We ran rev-vdW-DF2 on the transition state for diffusion of P into the Si-terminated C54-TiSi2(111) surface (axes a < b < c, 1.5 P atoms/nm², between its most stable site on the surface and that up to 2.15 Å deep) (remark: the clean surface is partly reconstructed; the saddle leads to a state with a displaced host atom) and found that its Δz of P from the topmost clean-surface atoms (positive outward) is -1.28 Å, its shortest P–Ti distance is 2.33 Å, its shortest P–Si distance is 2.35 Å and its q_Bader(P) is -1.35 e.